Calculated properties

Formula  System  Functional  Work function φ [eV]
GdPPt  (11-20)-cut slab, approx. thickness 10 Å, Y instead of the outermost Gd  r2SCAN meta-GGA  4.03